When interstitial O near the interface of amorphous Al2O3 on amorphous In3GaZn2O8 (5.0 Å into the amorphous Al2O3 from interface 2, bonded to 2 Al + 1 O at charge 0, bonded to 3 Al at charge -2) is calculated with HSE06 (remark: one site in one model; shallow levels aren't counted; its depth differs with its charge), the stable charge with the Fermi level at the VBM of amorphous In3GaZn2O8 is 0.00 e and the stable charge with the Fermi level at the CBM of amorphous In3GaZn2O8 is -2 e.
We ran TASK on interstitial In near the interface of amorphous HfO2 on amorphous In3GaZn2O8 (0.5 Å into the amorphous HfO2 from interface 1, bonded to 5 O at charge +3, bonded to 5 O + 1 Zn at charge +1) (remark: one site in one model; shallow levels aren't counted; includes a wider rearrangement of the stack; the defect moves or rebonds away from this site) and found that its stable charge with the Fermi level at the VBM of amorphous In3GaZn2O8 is 3 e and its stable charge with the Fermi level at the CBM of amorphous In3GaZn2O8 is 1 e.